[GGA-PBEsol] ordered Na0.75Li0.25Cl in P-43m (remark: doubtful): directionally averaged hole effective mass (harmonic mean) = 2.234 m_0
[GGA-PBE] rhombohedral BiFeO3 in R3c, +1% biaxial strain in the (0001) plane, other dimensions held (remark: doubtful): directionally averaged hole effective mass (harmonic mean) = 3.490 m_0
[PBE+D3(BJ)] Mo2S3Te in Pmn21: directionally averaged hole effective mass (harmonic mean) = 0.930 m_0, Hill shear modulus = 42.38 GPa, Young's modulus E in the Hill approximation = 101.9 GPa, Hill-averaged Poisson ratio = 0.202
[optB88-vdW] ordered WSe1.5Te0.5 in Imm2 (remark: doubtful): directionally averaged hole effective mass (harmonic mean) = 0.937 m_0
[GGA-PBEsol] Pb3ZrTi2O9 in Pmm2, (001) in-plane biaxial strain of +0.5% (remark: doubtful): directionally averaged hole effective mass (harmonic mean) = 0.513 m_0
[TASK] ordered W0.5Mo0.5Se2 in P-6m2, (0001) in-plane biaxial strain of +1.6%: directionally averaged hole effective mass (harmonic mean) = 0.709 m_0
[GGA-PBEsol] titanium dioxide(B): directionally averaged hole effective mass (harmonic mean) = 3.775 m_0; vs lab value: TiO2 (anatase, I41/amd): hole mass 0.8 m_e (298 K)
[WC] Mg3ZnO4 in Cmmm, -2.4% uniaxial strain along [010] (remark: doubtful): directionally averaged hole effective mass (harmonic mean) = 1.291 m_0
[GGA-PBEsol] K2CoI4 in P21/m, (001) in-plane biaxial strain of +1.6% (remark: doubtful): directionally averaged hole effective mass (harmonic mean) = 3.077 m_0
[SCAN] Cs2PdF6 in Fm-3m, -1% uniaxial strain along [111] (remark: doubtful): directionally averaged hole effective mass (harmonic mean) = 5.106 m_0
[LDA] beta-Ge3N4 in P63/m, +2.25% uniaxial strain along [1-100] (remark: doubtful): directionally averaged hole effective mass (harmonic mean) = 4.553 m_0
[r²SCAN] α-cesium lead iodide: directionally averaged hole effective mass (harmonic mean) = 0.155 m_0
[LDA] ordered Mg0.5Zn0.5O in P-3m1, uniaxially strained by -1.2% along [11-20]: directionally averaged hole effective mass (harmonic mean) = 1.194 m_0
[GGA-PBE] TiSiC2 in P63mc, uniaxially strained by -3% along [1-100]: directionally averaged hole effective mass (harmonic mean) = 0.501 m_0, elastic strain energy = 9.185 meV atom⁻¹, longitudinal stress in uniaxial tension (+) or compression (−) = -8.215 GPa
[GLLB-SC] cubic cesium antimonide in Fm-3m, uniaxially strained by -2.4% along [110] (remark: doubtful): directionally averaged hole effective mass (harmonic mean) = 0.888 m_0
[LDA] ScPb2NbO6 in Pmm2 (remark: doubtful): directionally averaged hole effective mass (harmonic mean) = 0.586 m_0
[GGA-PBE] ordered CaW0.5Mo0.5O4 in C2, (010) plane strained biaxially by +1%, remaining dimensions unchanged: directionally averaged hole effective mass (harmonic mean) = 3.617 m_0, elastic strain energy = 1.441 meV atom⁻¹, mean in-plane stress σ∥ (positive = tensile) = 1.987 GPa
[GFN1-xTB (tight binding)] WSeS (tungsten sulfoselenide) in P-6m2: directionally averaged hole effective mass (harmonic mean) = 0.725 m_0
[rev-vdW-DF2] SiMoN2Cl4 in Amm2: directionally averaged hole effective mass (harmonic mean) = 1.277 m_0
[GGA-PBEsol] monoclinic zirconia, (001) in-plane biaxial strain of +2% (remark: doubtful): directionally averaged hole effective mass (harmonic mean) = 2.538 m_0
[GGA-PBEsol] ordered GaP0.5As0.5 in Cmm2: directionally averaged hole effective mass (harmonic mean) = 0.146 m_0
[WC] Sn6MgZnO8, sheet, +4% biaxial strain in its plane: directionally averaged hole effective mass (harmonic mean) = 4.512 m_0
[GLLB-SC] Cd4Zn2Se3Te3 in Cm, uniaxially strained by -3.6% along [010]: directionally averaged hole effective mass (harmonic mean) = 0.219 m_0
[GGA-PBE] ZrSe2 (zirconium diselenide), nanosheet: directionally averaged hole effective mass (harmonic mean) = 0.178 m_0
[revTPSS] ordered Ba0.5Sr0.5TiO3 in Pm, uniaxially strained by -3% along [100]: directionally averaged hole effective mass (harmonic mean) = 1.248 m_0
[GGA-PBE] Hf3TiO8 in I-42m, +2.4% uniaxial strain along [110]: directionally averaged hole effective mass (harmonic mean) = 1.749 m_0, elastic strain energy = 0.141 meV atom⁻¹, longitudinal stress in uniaxial tension (+) or compression (−) = 0.711 GPa
[GFN1-xTB (tight binding)] Y3Si6N11 in P4bm, at 3 GPa (remark: doubtful): directionally averaged hole effective mass (harmonic mean) = 3.499 m_0
[r2SCAN+rVV10] Sc2Ge2Se5 in P-3m1: directionally averaged hole effective mass (harmonic mean) = 0.461 m_0
[GFN1-xTB (tight binding)] PbSi6C7 in I-4m2 (remark: doubtful): directionally averaged hole effective mass (harmonic mean) = 1.112 m_0
[r²SCAN] ordered In0.5GaAl0.5O3 in R3, uniaxial ε_[0001] = +3%, ε⊥ = 0: directionally averaged hole effective mass (harmonic mean) = 1.579 m_0
[PBE+D3(BJ)] As4SSe3I4 in Pm (remark: doubtful): directionally averaged hole effective mass (harmonic mean) = 1.968 m_0
[GGA-PBE] Ga4PAs3 in I-42m: directionally averaged hole effective mass (harmonic mean) = 0.080 m_0